Simulation summary

Task: estimate the GGA-PBEsol result for Mg7CdGe4O16 in P2/m, #10 (distant pair).
Answer: pair binding energy (negative = bound) 0.052 eV

Task: estimate the HSE result for Ta2Fe7NiRh2 in Cmm2, #35 (closely spaced impurity pair) (remark: doubtful: it includes the strain energy of another functional's geometry).
Answer: pair binding energy (negative = bound) -0.032 eV

Task: estimate the CHGNet 0.3.0 (machine-learned potential) result for MnIr5Sn6 in P321, #150 (distant pair).
Answer: pair binding energy (negative = bound) -0.006 eV

Q: What does SevenNet-l3i5+D3(BJ) (machine-learned potential) give for Hf2ZrTiAsS7 in P1, #1 (middle impurity pair) (remark: doubtful)?
A: The pair binding energy (negative = bound) is 0.035 eV.

Q: What does MACE-MPA-0+D3(BJ) (machine-learned potential) give for Zn13Fe2S6Se9 in P1, #1 (closely spaced impurity pair)?
A: The pair binding energy (negative = bound) is -0.025 eV.

Task: estimate the TPSS result for Al7GeC4O4 in C2/m, #12 (distant pair) (remark: doubtful: it includes the strain energy of another functional's geometry).
Answer: pair binding energy (negative = bound) -0.967 eV

Task: estimate the r²SCAN result for Mg7PdC4 in Amm2 (middle pair).
Answer: pair binding energy (negative = bound) -0.729 eV

Task: estimate the GGA-PBEsol result for Al16P10SiAs5 in P1, #1 (closely spaced impurity pair) (remark: doubtful).
Answer: pair binding energy (negative = bound) -0.510 eV

Task: estimate the HISS result for W9Sn2Pt16 in C2, #5 (distant pair) (remark: doubtful: it includes the strain energy of another functional's geometry).
Answer: pair binding energy (negative = bound) 0.314 eV

Q: What does r²SCAN give for Sc8Se7N in I4/mmm, #139 (distant pair) (remark: doubtful: the cell's symmetry or starting geometry may have kept it from a lower structure)?
A: The pair binding energy (negative = bound) is 0.643 eV.

Q: What does r²SCAN+D3(BJ) give for BeAl6P2As5 in C2, #5 (distant pair) (remark: doubtful: it includes the strain energy of another functional's geometry)?
A: The pair binding energy (negative = bound) is -0.176 eV.

Q: What does MACE-MPA-0+D3(BJ) (machine-learned potential) give for Mg25Sn2Te27 in Imm2 (middle pair)?
A: The pair binding energy (negative = bound) is -0.070 eV.

Q: What does r²SCAN+SOC give for Ca9Ag18Cd2Ga16 in I4mm (close pair) (remark: doubtful: it includes the strain energy of another functional's geometry)?
A: The pair binding energy (negative = bound) is -0.053 eV.

Q: What does GGA-PBEsol give for Cd6Hg2PS7 in Cmm2, #35 (middle impurity pair)?
A: The pair binding energy (negative = bound) is 0.020 eV.

Task: estimate the r²SCAN0 result for Ba6Ni2SiO7 in P1 (far pair) (remark: doubtful: it includes the strain energy of another functional's geometry).
Answer: pair binding energy (negative = bound) -4.757 eV

Task: estimate the HSEsol result for Pd4Al7Co in Immm (close pair) (remark: doubtful: it includes the strain energy of another functional's geometry).
Answer: pair binding energy (negative = bound) -0.149 eV